First-principles data

Crystal & Symmetry & Method & Lattice parameter a [Å] & Unit-cell parameter c [Å] \\
\hline
Tl6Sb5Bi & P-4m2 & DFT-PBE & 4.825 & 20.53 \\